[rev-vdW-DF2] bare tetragonal SrTiO3(001), SrO-ended, ordered monolayer of the phosphonic acid C18H39O3P (R-PO(OH)2 → RPO3H* + H*, R = octadecyl, H* on a surface anion) (remark: not checked against measurements; a small difference, which magnifies errors; at one density or more, protons moved, so the layer isn't quite the equation's product; at one density or more, includes a rearrangement of the surface): reaction energy ΔE_r per molecule inserted into the monolayer (from 2.20 to 3.30 molecules/nm², negative if downhill) = -4.4 eV, reaction energy ΔE_r per molecule inserted into the monolayer (from 3.30 to 4.95 molecules/nm², negative if downhill) = -3.4 eV
[r2SCAN+rVV10 on rev-vdW-DF2 geometries] clean RuO2(110) surface, ordered monolayer of the phosphonic acid C18H39O3P (R-PO(OH)2 → RPO3H* + H*, R = octadecyl, H* on a surface anion) (remark: not checked against measurements; r2SCAN+rVV10's magnetism here may be an artefact; a small difference, which magnifies errors; at one density or more, a proton has passed between the heads, so the equation gives their average form; at one density or more, without spin, though the layer may be magnetic): reaction energy ΔE_r per molecule inserted into the monolayer (from 2.55 to 3.40 molecules/nm², negative if downhill) = -3.2 eV
[optB88-vdW on rev-vdW-DF2 geometries] unpassivated (110) face of rutile-structured TiO2, ordered monolayer of C6H6O (R-OH → RO* + H*, R = phenyl, H* on a surface anion) (remark: not checked against measurements; sensitive to the slab's thickness; a small difference, which magnifies errors; at one density or more, not every molecule is bonded to the surface; at one density or more, protons moved, so the layer isn't quite the equation's product): reaction energy ΔE_r per molecule inserted into the monolayer (from 3.49 to 5.23 molecules/nm², negative if downhill) = -0.6 eV
[r2SCAN+rVV10 on rev-vdW-DF2 geometries] clean W(110), ordered monolayer of the phosphonic acid C11H23O3P (R-PO(OH)2 → RPO3H* + ½ H2, R = undec-10-enyl) (remark: not checked against measurements; a small difference, which magnifies errors): reaction energy ΔE_r per molecule inserted into the monolayer (from 3.54 to 4.04 molecules/nm², negative if downhill) = -4.1 eV, reaction energy ΔE_r per molecule inserted into the monolayer (from 4.04 to 4.72 molecules/nm², negative if downhill) = -5.1 eV
[optB88-vdW on rev-vdW-DF2 geometries] clean NiAl(110) surface, ordered monolayer of the alkyne C6H10 (R-C≡CH → RCC* + ½ H2, R = butyl) (remark: not checked against measurements; a small difference, which magnifies errors): reaction energy ΔE_r per molecule inserted into the monolayer (from 3.46 to 4.33 molecules/nm², negative if downhill) = -2.0 eV
[optB88-vdW on rev-vdW-DF2 geometries] bare ZrN(100), ordered monolayer of the thiol C8H18S (R-SH → RS* + ½ H2, R = octyl) (remark: not checked against measurements; a small difference, which magnifies errors): reaction energy ΔE_r per molecule inserted into the monolayer (from 3.18 to 3.82 molecules/nm², negative if downhill) = -3.1 eV, reaction energy ΔE_r per molecule inserted into the monolayer (from 3.82 to 4.77 molecules/nm², negative if downhill) = -2.6 eV
[rev-vdW-DF2] clean Rh(111), ordered monolayer of the phosphonic acid C7H9O3P (R-PO(OH)2 → RPO3H* + ½ H2, R = benzyl) (remark: not checked against measurements; a small difference, which magnifies errors): reaction energy ΔE_r per molecule inserted into the monolayer (from 3.22 to 4.02 molecules/nm², negative if downhill) = -1.6 eV, reaction energy ΔE_r per molecule inserted into the monolayer (from 4.02 to 4.60 molecules/nm², negative if downhill) = -0.8 eV
[r2SCAN+rVV10 on rev-vdW-DF2 geometries] bare α-Al2O3(0001), ordered monolayer of the phosphonic acid C7H9O3P (R-PO(OH)2 → RPO3H* + H*, R = benzyl, H* on a surface anion) (remark: not checked against measurements; a small difference, which magnifies errors; at one density or more, protons moved, so the layer isn't quite the equation's product; at one density or more, the molecules pull a cation off the surface, and may etch it; at one density or more, includes a rearrangement of the surface): reaction energy ΔE_r per molecule inserted into the monolayer (from 3.41 to 5.11 molecules/nm², negative if downhill) = -2.7 eV
[BEEF-vdW on rev-vdW-DF2 geometries] β-Mo2N, clean (001) surface, ordered monolayer of the thiol C8H18S (R-SH → RS* + ½ H2, R = octyl) (remark: not checked against measurements; r2SCAN+rVV10's magnetism here may be an artefact; the uncoated surface has a lower, rebuilt form; a small difference, which magnifies errors): reaction energy ΔE_r per molecule inserted into the monolayer (from 3.69 to 5.54 molecules/nm², negative if downhill) = -1.4 eV
[rev-vdW-DF2] bare Al(111), ordered monolayer of the phosphonic acid C6H6F9O3P (R-PO(OH)2 → RPO3H* + ½ H2, R = 1H,1H,2H,2H-perfluorohexyl) (remark: not checked against measurements; a thicker slab binds a little more weakly; a small difference, which magnifies errors): reaction energy ΔE_r per molecule inserted into the monolayer (from 2.42 to 2.90 molecules/nm², negative if downhill) = -2.8 eV, reaction energy ΔE_r per molecule inserted into the monolayer (from 2.90 to 3.63 molecules/nm², negative if downhill) = -3.4 eV
[BEEF-vdW on rev-vdW-DF2 geometries] bare Ni(111), ordered monolayer of C6H6O (R-OH → RO* + ½ H2, R = phenyl) (remark: not checked against measurements; a small difference, which magnifies errors; at one density or more, a ring has leant over, and binds through its carbons): reaction energy ΔE_r per molecule inserted into the monolayer (from 3.21 to 3.85 molecules/nm², negative if downhill) = -2.4 eV, reaction energy ΔE_r per molecule inserted into the monolayer (from 3.85 to 4.81 molecules/nm², negative if downhill) = -0.4 eV
[BEEF-vdW on rev-vdW-DF2 geometries] clean Cu(100), ordered monolayer of the phosphonic acid C11H23O3P (R-PO(OH)2 → RPO3H* + ½ H2, R = undec-10-enyl) (remark: not checked against measurements; a small difference, which magnifies errors): reaction energy ΔE_r per molecule inserted into the monolayer (from 3.94 to 4.51 molecules/nm², negative if downhill) = -2.1 eV